Computed values

PBE run on TaV4Mo (space group F-43m), neutral B interstitial, 24-atom cell, from the pure elements (remark: doubtful: it includes the strain energy of another functional's geometry) finished: formation energy = 1.13 eV